crystal  case  theory  remark  algebraically smallest eigenvalue of P_ij, the elastic dipole tensor, in the +2 charge state with E_F at the valence-band edge (positive if the crystal expands) [eV]  middle eigenvalue of the elastic dipole tensor, charge state +2, E_F at the valence band maximum (positive for lattice expansion) [eV]  P_max(q = +2, E_F = E_VBM), largest eigenvalue of the elastic dipole tensor (positive = expansion) [eV]
α-GaN  Si_Ga-N_i, in its lowest form at each charge  DFT (r2SCAN)  the pair may not be bound; not checked against measurements  7.6  9.7  17.2